First-principles data

| formula | system | theory | remark | result |
|---|---|---|---|---|
| In2O3 in the amorphous state | In atom (with a share of the trapped electrons; neighbours O at 2.15, 2.23, 2.26, 2.29 and 2.33 Å; nearest metal In at 3.05 Å; 2.22 Å from the defect) at an O vacancy holding one H (charge -1; as H on metal; the missing O was bonded to 4 In; nearest metals In at 1.9 Å, In at 2.2 Å, In at 2.4 Å, In at 2.4 Å and In at 3.4 Å) | HSE06 ΔSCF on r2SCAN geometries | not checked against measurements; a learned potential made the glass; it may ionize in a larger cell; metals trap two of the electrons, and in HSE06 such forms are almost never as stable as charge +1; includes a lasting rearrangement of the glass; without the cell's charged background, about 0.2 eV higher per unit of positive charge | XPS chemical shift ΔE_b of the In 3d level relative to its mean in the defect-free film -0.78 eV |
| a-InGaZnO (In:Ga:Zn = 2:1:1) | In atom (neighbours O at 2.14, 2.16, 2.16, 2.18 and 2.20 Å; H at 1.92 Å; nearest metal Zn at 2.86 Å; 1.92 Å from the defect) at an O vacancy holding one H (charge +1; as H on metal; the missing O was bonded to 3 In and 1 Zn; nearest metals In at 2.0 Å, Zn at 2.0 Å, In at 2.3 Å, In at 2.4 Å and Ga at 3.2 Å) | r2SCAN ΔSCF | not checked against measurements; a learned potential made the glass; without the cell's charged background, about 0.2 eV higher per unit of positive charge | XPS chemical shift ΔE_b of the In 3d level relative to its mean in the defect-free film -0.27 eV |
| amorphous In-Zn oxide (In:Zn = 5:1) | In atom (neighbours O at 1.99, 2.02, 2.07 and 2.08 Å; nearest metal In at 3.25 Å; 2.17 Å from the defect) at an O vacancy (charge +2; the missing O was bonded to 3 In; nearest metals In at 1.9 Å, In at 2.0 Å, In at 2.2 Å, In at 3.7 Å and In at 3.9 Å) | r2SCAN ΔSCF | not checked against measurements; a learned potential made the glass; without the cell's charged background, about 0.2 eV higher per unit of positive charge | XPS chemical shift ΔE_b of the In 3d level relative to its mean in the defect-free film 0.44 eV |
| a-InGaZnO (In:Ga:Zn = 10:1:1) | nearest metal to an H on metal at an O vacancy holding two H (charge 0) | LAK ΔSCF on r2SCAN geometries | not checked against measurements; a learned potential made the glass; some sites include a lasting rearrangement of the glass | site-averaged In 3d CLS (10 In sites, site BE minus mean In BE in the defect-free film) 0.03 eV; minimum In 3d core-level binding-energy shift over 10 In sites (relative to the In mean in the defect-free film) -0.28 eV; In 3d core-level shift (CLS) from the mean In 3d BE of the defect-free film, maximum across the 10 sites that are In 0.38 eV; In 3d binding energy shift scatter (1σ, 10 sites where the selected atom is In) 0.26 eV; In 3d core-level shift (CLS) from the mean In 3d binding energy of the defect-free film, averaged over the 3 sites with 4 O and 1 H nearest neighbours -0.03 eV; In 3d core-level shift (CLS) from the mean In 3d binding energy of the defect-free film, averaged over the 5 sites with 5 O and 1 H nearest neighbours 0.01 eV |
| amorphous In-Ga-O with In:Ga = 3:1 | In atom (with a share of the trapped electrons; neighbours O at 2.07, 2.22 and 2.33 Å; nearest metal In at 3.06 Å; 4.11 Å from the defect) at interstitial H (charge -1; as a hydroxyl; nearest metals In at 2.3 Å, In at 2.4 Å, In at 2.7 Å, In at 2.9 Å and In at 2.9 Å) | r2SCAN ΔSCF | not checked against measurements; a learned potential made the glass; metals trap two of the electrons, and in HSE06 such forms are almost never as stable as charge +1; without the cell's charged background, about 0.2 eV higher per unit of positive charge | XPS chemical shift ΔE_b of the In 3d level relative to its mean in the defect-free film -0.27 eV |